First-principles data

formula; space group; theory; result; experiment
V4O9(OH); Aem2, orthorhombic; r2SCAN+U; density 3.38 g/cm³; -
CuZrO3; Pc; DFT-r2SCAN; "density 5.97 g/cm³; cohesive energy 6.14 eV/atom"; -
AgSn2Bi3; P3m1, trigonal; r2SCAN+rVV10; "density 8.51 g/cm³; energy above competing phases 62 meV/atom; cohesive energy 2.90 eV/atom; states at Fermi level 0.24 per eV per atom"; -
fluorite-type SrBr2; -; DFT-r2SCAN; "density 4.05 g/cm³; energy above competing phases 11 meV/atom; cohesive energy 3.89 eV/atom"; "SrBr2 (P4/n): cohesive energy 263.6 kcal/mol; SrBr2 (tetragonal, P4/n): density 4.216 g/cm³ (298 K)"
Cu5AlO4; P1, triclinic; DFT-r2SCAN; "density 6.38 g/cm³; energy above competing phases 47 meV/atom; cohesive energy 4.62 eV/atom; states at Fermi level 0.08 per eV per atom"; -
SrCrSnAs2; Pbcm, orthorhombic; DFT-r2SCAN; "density 5.50 g/cm³; energy above competing phases 45 meV/atom; cohesive energy 3.51 eV/atom; states at Fermi level 0.27 per eV per atom"; -
BeGa2Te2; I41/amd; r2SCAN+rVV10; "density 5.16 g/cm³; energy above competing phases 50 meV/atom; cohesive energy 3.29 eV/atom"; -
half-Heusler TiIrSb; -; DFT-r2SCAN; "density 10.40 g/cm³; energy above competing phases -230 meV/atom; cohesive energy 5.72 eV/atom"; -
Cu5Si2; C2/m, monoclinic; DFT-r2SCAN; "density 7.39 g/cm³; energy above competing phases 27 meV/atom; cohesive energy 4.16 eV/atom; states at Fermi level 0.27 per eV per atom"; -
Ba3YN3; P-3, trigonal; DFT-r2SCAN; "density 4.97 g/cm³; energy above competing phases 164 meV/atom; cohesive energy 4.36 eV/atom; states at Fermi level 0.33 per eV per atom"; -
ZrRuO4; P-1; DFT-r2SCAN; "density 6.33 g/cm³; energy above competing phases 86 meV/atom; cohesive energy 6.27 eV/atom; states at Fermi level 0.16 per eV per atom"; -
La5Mn3N8; P4/mmm; DFT-r2SCAN; "density 6.55 g/cm³; energy above competing phases 54 meV/atom; cohesive energy 5.41 eV/atom; states at Fermi level 0.17 per eV per atom"; -
TbPtIn; P-62m, hexagonal; DFT-r2SCAN; "density 11.96 g/cm³; energy above competing phases -70 meV/atom; states at Fermi level 0.81 per eV per atom"; -
Mn3Zn2Ge5; Cmmm; DFT-r2SCAN; "density 6.30 g/cm³; energy above competing phases 44 meV/atom; cohesive energy 3.26 eV/atom; states at Fermi level 0.25 per eV per atom"; -
Hf2Ti3Co2Pd13; P4/mmm, tetragonal; DFT-r2SCAN; "density 11.22 g/cm³; energy above competing phases 44 meV/atom; cohesive energy 5.12 eV/atom; states at Fermi level 0.24 per eV per atom"; -
Mg3NbO5; P1, triclinic; DFT-r2SCAN; "density 4.33 g/cm³; energy above competing phases 41 meV/atom; cohesive energy 5.76 eV/atom"; -
ZrSn2S4; C2/m, monoclinic; r2SCAN+rVV10; "density 4.47 g/cm³; energy above competing phases 87 meV/atom; cohesive energy 4.59 eV/atom"; -
FeRhO2(SO4); P2/c; r2SCAN+U+rVV10; "density 5.03 g/cm³; energy above competing phases 176 meV/atom; states at Fermi level 0.17 per eV per atom"; -
Ta2MnB4; Immm, orthorhombic; DFT-r2SCAN; "density 10.92 g/cm³; energy above competing phases 130 meV/atom; cohesive energy 6.82 eV/atom; states at Fermi level 0.23 per eV per atom"; -
Sr5Bi6NiO12Cl6; Amm2; r2SCAN+rVV10; "density 6.23 g/cm³; energy above competing phases 29 meV/atom; cohesive energy 4.52 eV/atom"; -
YCuZnAs2; P3m1, trigonal; DFT-r2SCAN; "density 6.27 g/cm³; energy above competing phases 7 meV/atom; cohesive energy 3.86 eV/atom"; -
Ni2Au; P6/mmm; DFT-r2SCAN; "density 13.31 g/cm³; energy above competing phases 186 meV/atom; cohesive energy 4.06 eV/atom; states at Fermi level 0.95 per eV per atom"; -
TiV2S7; Pmmn, orthorhombic; r2SCAN+rVV10; "density 3.39 g/cm³; energy above competing phases 36 meV/atom; cohesive energy 4.70 eV/atom; states at Fermi level 0.26 per eV per atom"; -
Sc2Sn2O5; P21/c, monoclinic; r2SCAN+rVV10; "density 5.07 g/cm³; energy above competing phases 75 meV/atom; cohesive energy 6.04 eV/atom"; -